First-principles data

crystal  space group  method  remark  result
R3m MoS2(0001) on P-4m2 InGaAs2(112) [zincblende (110)]  -  r2SCAN+rVV10 with HSE06 band edges  -  hole barrier from MoS₂ into InGaAs₂ -0.569 eV; electron barrier from InGaAs₂ into MoS₂ 0.283 eV
Pt(100)/BaTe₂(112), fit 2  -  r2SCAN+rVV10  this method failed a lab check: work of separation  work per unit area to separate the interface into two free surfaces 2.17 J/m^2
MnNi2  I41/amd  r²SCAN  -  bulk modulus 174 GPa
cubic C(111)/trigonal SiO₂(011̄1), fit 4  -  r2SCAN+rVV10  -  shortest nearest-neighbour distance across the interface 1.38 Å
La2ZrO5  Pnma  HSE  -  computed minimum direct band gap 5.21 eV
Ag(100)/monoclinic ZrO₂(110)  -  r2SCAN+rVV10  this method failed a lab check: work of separation  work per unit area to separate the interface into two free surfaces 0.930 J/m^2
Yb/InGaP₂(001) stack  -  r2SCAN with HSE06 band edges  this method failed a lab check: a barrier's change between two contacts on one III–V crystal; this method failed a lab check: a barrier's change between two nitrides or other such compounds on Si or Ge  n-type SBH 0.291 eV; p-type SBH 1.44 eV
NdTe(100)/InGaSb₂(001) [zincblende (100)]  -  r2SCAN+rVV10  -  shortest nearest-neighbour distance across the interface 3.06 Å; interface dipole -0.893 eV
P63/mmc TaS2(0001) on P4/mmm TiAlN2(001) [rock salt (100)]  -  r2SCAN+rVV10  -  work per unit area to separate the interface into two free surfaces 2.33 J/m^2; shortest nearest-neighbour distance across the interface 2.47 Å; ΔΦ (TaS₂ relative to TiAlN₂) 4.50 eV
CuScS₂(112̄0)/Bi₂OS₂(001)  -  r2SCAN+rVV10  -  work per unit area to separate the interface into two free surfaces 0.562 J/m^2; shortest nearest-neighbour distance across the interface 2.69 Å; interface dipole 0.105 eV
Cu(111)/calcite-type MgCO₃(101̄4)  -  r2SCAN+rVV10  -  vertical distance across the interface 2.33 Å
In(110)/Bi₁₂SiO₂₀(100)  -  r2SCAN+rVV10  this method failed a lab check: work of separation  work per unit area to separate the interface into two free surfaces 0.803 J/m^2
YNbO₄(010)/YTaO₄(010)  -  r2SCAN+rVV10  -  work per unit area to separate the interface into two free surfaces 1.96 J/m^2; shortest nearest-neighbour distance across the interface 2.35 Å; interface dipole -0.156 eV
Pb(100)/Si₃Ge(110) [diamond structure (100)]  -  r2SCAN+rVV10  -  shortest nearest-neighbour distance across the interface 2.71 Å; interface dipole -0.944 eV
I-4 ZnIn2Te4(001) on P-4m2 AlInP2(001) [zincblende (100)], fit 2  -  r2SCAN+rVV10  -  work per unit area to separate the interface into two free surfaces 0.824 J/m^2; shortest nearest-neighbour distance across the interface 2.54 Å; interface dipole 0.0283 eV
HoRh(110)/Au(110)  -  r2SCAN+rVV10  -  work per unit area to separate the interface into two free surfaces 2.98 J/m^2; shortest nearest-neighbour distance across the interface 2.74 Å; ΔΦ (HoRh relative to Au) -1.28 eV